Simulation summary

According to r2SCAN meta-GGA, Pt_{Si} (next to 4 Si and 4 Zr) in ZrSi2 in C2/c (on 1 of 20 sublattice sites) has a N(E) within ~0.4 eV of E_F of 0.256 states/eV per atom.

At the OFR2 level, SnGe6Se3Te4 in Cm shows a theoretical widest DOS gap near the Fermi level E_F of 0.358 eV and a theoretical energy gap between occupied and unoccupied states of 0.358 eV.

At the DFT-LDA level, neutral Vac_{C} in Ti4CSb2P in P-3m1 (32-atom simulation cell) shows a N(E) within ~0.4 eV of E_F of 0.678 states/eV per atom.

According to r2SCAN+rVV10, CaYS2 (110) in P4/mmm (11.0 Å thick film) has a N(E) within ~0.2 eV of E_F of 0.285 states/eV per atom.

According to HSE06 hybrid DFT, In_{Au} (site 4 of 5) in Sr4Au5Ge3 in Cm (on 1 of 15 sublattice sites) has a substitutional energy of 0.5 eV.

At the r2SCAN meta-GGA level, Ca5Ag4Zn (110) in P4/mmm (7.8 Å thick film) shows a work function φ of 3.0 eV.

According to TASK, Ni4CuIn in F-43m (remark: not the ground state; doubtful) has a N(E) within ~0.4 eV of E_F of 0.886 states/eV per atom.

At the r2SCAN+SOC level, LaMn2SiN in Cmcm (remark: not the ground state) shows a N(E) within ~0.2 eV of E_F of 0.764 states/eV per atom, a largest single-site spin moment (m_max) of 2.348 μB and a maximum magnitude of the site-projected orbital moment of 0.016 μB.

At the OFR2 level, Mo substituting for Au in beta-Ti3Au in Pm-3n (1 in 8) (remark: doubtful: it includes the strain energy of another functional's geometry) shows a substitutional energy of 1.8 eV.

At the vdW-DF-cx level, the (110) surface of Zr2NbBi in P4/mmm (15.5 Å film) shows a work function φ of 4.2 eV.

At the GGA-PBEsol level, neutral Ti_{Ru} in Ti3Ru2Cu in P4/mmm (24-atom simulation cell) shows a N(E) within ~0.4 eV of E_F of 0.897 states/eV per atom.

According to PBEsol+DMFT, Sn_{Pd} in Pd2In3 in P-3m1 (on 1 of 12 sublattice sites) has a largest persistent d-electron local moment in the paramagnet of 0.022 μB and a largest instantaneous d-electron local moment of 0.682 μB.

At the r2SCAN meta-GGA level, Cu_{Ir} in Ta4Ir in I4/m (on 1 of 5 sublattice sites) shows a lattice parameter along the a axis of 7.197 Å, a unit-cell parameter c of 3.310 Å, an average distance from the dopant site to its 8 nearest neighbors of 2.786 Å and a ΔV_atom/V_atom of -0.089 %.

At the SevenNet-l3i5 (machine-learned potential) level, neutral F_{i} in IrIn2O6 in Pnnm (36-atom cell, μ_i = μ_i(pure element)) shows a defect formation enthalpy ΔH_f of -0.5 eV.

According to SevenNet-0 (machine-learned potential), Sc3Ti5N8 in R-3m has a Voigt–Reuss–Hill shear modulus of 116.2 GPa, an isotropic Young's modulus in the Voigt–Reuss–Hill (VRH) scheme of 300.3 GPa, an elastic constant C11 of 391.7 GPa, an elastic constant C12 of 158.2 GPa, an elastic constant C13 of 177.9 GPa and an elastic constant C33 of 357.4 GPa.

According to DFT-LDA, Ge substituting for In in InBi in P-6m2 (1 in 18) (remark: doubtful) has a substitutional energy of 0.5 eV.

According to HSEsol, Pb3Se2Te (110) in P2/m (3.8 Å thick film) has a conduction band minimum below the vacuum level of 3.8 eV.

According to HSE06 hybrid DFT, a neutral Ge-on-Si antisite (site 2 of 3) in Ge4Si3 in I-4m2 (70-atom cell) has a theoretical widest DOS gap near the Fermi level E_F of 0.871 eV and a theoretical energy gap between occupied and unoccupied states of 0.871 eV.

At the r2SCAN meta-GGA level, Mg3Sc4Ru (110) in P4/mmm (4.5 Å thick film) shows a N(E) within ~0.2 eV of E_F of 0.831 states/eV per atom.

At the DFT-LDA level, Bi_{Hf} in HfSnSe2Te2 in P-3m1 (on 1 of 4 sublattice sites) shows a N(E) within ~0.4 eV of E_F of 0.272 states/eV per atom.

At the MACE-MPA-0 (machine-learned potential) level, BaAg2Al in R-3m shows a formation energy per atom of -0.2 eV atom⁻¹.

At the GGA-PBEsol level, Hf4Mn2FeCo5 in C2/m shows a N(E) within ~0.4 eV of E_F of 1.152 states/eV per atom, a spin polarization around the Fermi energy of -0.81 %, a largest single-site spin moment (m_max) of 1.770 μB and an E_mix (ref. Hf2MnCo3 and Hf2MnFe3, both R-3m) of 6.367 meV/atom.

At the r2SCAN50 level, Ca4MnHgO6 in C2/m shows a net magnetic moment μ of 0.4 μB per atom.

At the PET-MAD-S 1.6 (machine-learned potential) level, Cu7AuIn in Imm2 shows a Voigt–Reuss–Hill shear modulus of 46.06 GPa, an isotropic Young's modulus in the Voigt–Reuss–Hill (VRH) scheme of 122.7 GPa, a highest Gamma-point phonon wavenumber of the calculated cell of 209.0 cm⁻¹, an E_mix (ref. Au8In and Cu8In, both C2/m) of -9.155 meV/atom, a Hill-averaged Poisson ratio of 0.332 and a longitudinal sound speed in the polycrystalline material of 4.172 km/s.